titanyl fluoride (TiOF2) (P-6m2, No. 187), element: K by DFT (r2SCAN) -> absolute value of the volume change per inserted potassium atom 3.3 Å3, mean potential for potassium intercalation 2.75 V, K insertion capacity 78 mAh/g